r²SCAN predicts that a Ga atom (bonded to 5 O; 2.39 Å from the defect) at interstitial H (charge +1; as a hydroxyl; nearest metals Ga at 2.4 Å, In at 2.6 Å, In at 2.7 Å, In at 2.9 Å and Ga at 3.1 Å) in amorphous indium gallium oxide with an atomic In:Ga ratio of 1:2 (remark: not checked against measurements; a learned potential made the glass; without the cell's charged background, about 0.2 eV higher per unit of positive charge; with the core hole its sign may differ) has an initial-state contribution to the Ga 1s binding energy shift from the average over Ga atoms in the defect-free film of -0.04 eV and an initial-state Ga 1s core-level binding energy shift relative to the same atom in the defect-free structure of 0.17 eV.
r²SCAN predicts that a Ga atom (bonded to 4 O; 3.57 Å from the defect) at interstitial H (charge -1; as H on metal; nearest metals Ga at 1.7 Å, Ga at 1.8 Å, Ga at 2.8 Å, Ga at 3.0 Å and Ga at 3.6 Å) in amorphous Ga-Zn oxide (Ga:Zn = 5:1) (remark: not checked against measurements; a learned potential made the glass; usually not the lowest form at this charge; includes a lasting rearrangement of the glass; without the cell's charged background, about 0.2 eV higher per unit of positive charge; with the core hole its sign may differ) has an initial-state contribution to the Ga 1s binding energy shift from the average over Ga atoms in the defect-free film of -0.24 eV and an initial-state Ga 1s core-level binding energy shift relative to the same atom in the defect-free structure of 0.00 eV.